Simulation summary

crystal  space group  case  functional  remark  result
SiO2/4H-SiC structure with polar interfaces  -  Si atom (bonded to 3 C at 1.87 to 2.01 Å; 1.8 Å from the defect's centre; 3.5 Å into the 4H-SiC from the interface at the Si face (0001) of 4H-SiC) at a C vacancy (charge 0; 3.8 Å into the 4H-SiC from the interface at the Si face (0001) of 4H-SiC) in a stack  PBEsol ΔSCF on HSE06 geometries  atoms' shifts narrowly missed their lab check; one small model of the interface; the frozen core made Si's shifts 12% too large in test molecules  change in the same atom's Si 2p binding energy on introducing the defect -0.16 eV; initial-state component of the Si 2p CLS vs. the same atom in the defect-free cell 0.36 eV; final-state relaxation contribution to the Si 2p BE shift vs. the same atom with no defect -0.52 eV
structural model 2 of SiO2 on (111)-oriented Si  -  Si atom (bonded to 3 O at 1.61 to 1.63 Å and 1 Si at 2.34 Å; 4.0 Å from the defect's centre; 0.6 Å into the amorphous SiO2 from the interface) at a Si dangling bond (backed by three O) (charge 0; spin moment 1 μB; 1.2 Å into the amorphous SiO2 from the interface) in a stack  r2SCAN ΔSCF on HSE06 geometries  atoms' shifts narrowly missed their lab check; one small model of the interface; the mean of any spin-split line; the frozen core made Si's shifts 12% too large in test molecules  change in the same atom's Si 2p binding energy on introducing the defect 0.01 eV
SiO2 film on Si3N4  -  Si atom (bonded to 1 O at 1.71 Å, 3 N at 1.75 to 1.81 Å and 1 Se at 2.44 Å; bonded to the added Se; 2.0 Å into the amorphous Si3N4 from the interface) at an N dangling bond (backed by two Si) with Se in place of the N (charge -2; 3.7 Å into the amorphous Si3N4 from the interface) in a stack  r2SCAN ΔSCF on HSE06 geometries  atoms' shifts narrowly missed their lab check; one small model of the interface; atoms move off their sites; the frozen core made Si's shifts 12% too large in test molecules  Si 2p core-level shift with respect to the mean binding energy in the interior of a-Si3N4 without the defect -1.52 eV
Si4O5N2 on Si(001)  -  Si atom (bonded to 3 O at 1.63 to 1.64 Å and 1 N at 1.72 Å; bonded to the added O; 2.7 Å into the amorphous Si4O5N2 from the interface) at an N dangling bond (backed by two Si) with O in place of the N (charge 0; 3.6 Å into the amorphous Si4O5N2 from the interface) in a stack  PBEsol ΔSCF on HSE06 geometries  atoms' shifts narrowly missed their lab check; one small model of the interface; the frozen core made Si's shifts 12% too large in test molecules  change in the same atom's Si 2p binding energy on introducing the defect 0.37 eV; initial-state component of the Si 2p CLS vs. the same atom in the defect-free cell 0.31 eV; final-state relaxation contribution to the Si 2p BE shift vs. the same atom with no defect 0.06 eV
SiO2 on the (001) surface of Si0.75Ge0.25 constrained in plane to the silicon lattice  -  Si atom (bonded to 2 Si at 2.35 Å and 1 Ge at 2.55 Å; 2.0 Å from the defect's centre; 7.9 Å into the Si0.75Ge0.25 from the interface) at a Si vacancy (charge 0; 8.9 Å into the Si0.75Ge0.25 from the interface) in a stack  r2SCAN ΔSCF on HSE06 geometries  atoms' shifts narrowly missed their lab check; one small model of the interface; the alloy is an ordered stand-in; the frozen core made Si's shifts 12% too large in test molecules; not converged with the cell's size  ΔBE(Si 2p) vs. the interior average of defect-free Si0.75Ge0.25 -0.12 eV
HfO2/SiO2 on Si0.75Ge0.25(001) strained to Si  -  Si atom (bonded to 1 H at 1.48 Å, 2 Si at 2.34 to 2.36 Å and 1 Ge at 2.39 Å; bonded to the added H; 1.5 Å into the Si0.75Ge0.25 from the Si0.75Ge0.25/SiO2 interface at the channel's upper face) at a Si vacancy with added 3 H (charge 0; spin moment 1 μB; 2.9 Å into the Si0.75Ge0.25 from the Si0.75Ge0.25/SiO2 interface at the channel's upper face) in a stack  HSE06 ΔSCF  atoms' shifts narrowly missed their lab check; one small model of the interface; the alloy is an ordered stand-in; the mean of any spin-split line; the frozen core made Si's shifts 12% too large in test molecules  ΔBE(Si 2p) vs. the interior average of defect-free Si0.75Ge0.25 -0.13 eV
aluminium arsenide (AlAs)  -  Si–vacancy defect pair (SiAl–VAs), charge 0, atom: Si with 3 As at 2.46 Å, part of the defect  r2SCAN ΔSCF  such values missed their lab check; one k-point can split like atoms by about 0.3 eV; the frozen core may make Si's shifts 10 to 20% too large; less sure, as charge may have moved towards the hole  Si 2p core-level binding energy shift relative to substitutional Si on the Al site in charge state +1 -1.65 eV; final-state screening term in ΔE_B(Si 2p) relative to Si_Al(q = +1) 0.06 eV
4H-SiC  P63mc  Cu on Si's site, 4H polytype, charge -3, on the Si site with 4 C at 1.89 to 1.90 Å, atom: Si with 4 C at 1.80 to 1.91 Å, 3.0 Å from the defect  PBEsol ΔSCF on r2SCAN geometries  such values missed their lab check; the frozen core may make Si's shifts 10 to 20% too large  Si 2p BE shift referenced to the same crystallographic site in the pristine host -1.41 eV; Si 2p core-level binding energy shift relative to the average over Si sites in the perfect crystal -1.39 eV
Si3N4 on polar-face Al0.25Ga0.75N  -  Si atom (bonded to 3 N at 1.73 to 1.77 Å and 1 Si at 2.64 Å; 1.3 Å from the defect's centre; 3.3 Å into the amorphous Si3N4 from the interface at the N face (000-1) of Al0.25Ga0.75N) at an N vacancy (charge -1; 4.0 Å into the amorphous Si3N4 from the interface at the N face (000-1) of Al0.25Ga0.75N) in a stack  PBEsol ΔSCF on HSE06 geometries  atoms' shifts narrowly missed their lab check; one small model of the interface; a bond of the stack has broken; the frozen core made Si's shifts 12% too large in test molecules  change in the same atom's Si 2p binding energy on introducing the defect -0.55 eV; initial-state component of the Si 2p CLS vs. the same atom in the defect-free cell -0.06 eV; final-state relaxation contribution to the Si 2p BE shift vs. the same atom with no defect -0.49 eV
Si3N4 on Si(001)  -  Si atom (bonded to 4 Si at 2.32 to 2.37 Å; 3.2 Å from the defect's centre; 7.9 Å into the Si from the other interface) at interstitial H (charge +1; 8.3 Å into the Si from the interface) in a stack  PBEsol ΔSCF on HSE06 geometries  atoms' shifts narrowly missed their lab check; one small model of the interface; the frozen core made Si's shifts 12% too large in test molecules  BE(Si 2p) − mean BE(Si 2p inside defect-free Si) 0.34 eV; Si 2p core-level shift in the initial-state approximation, relative to the average for atoms inside the silicon in the absence of the defect 0.33 eV; final-state shift ΔE_FS(Si 2p) from the mean line inside defect-free Si 0.01 eV
zinc-blende SiGe  F-43m  Pd on Si's site, an ordered alloy, charge +2, atom: Si with 4 Ge at 2.39 to 2.42 Å, 3.9 Å from the defect  r2SCAN ΔSCF  such values missed their lab check; one k-point can split like atoms by about 0.3 eV; the frozen core may make Si's shifts 10 to 20% too large; less sure, as charge may have moved towards the hole  Si 2p core-electron binding energy shift (ΔCEBE) relative to the pristine lattice 0.40 eV; ΔE_B(Si 2p) due to final-state effects (vs. the pristine host) -0.05 eV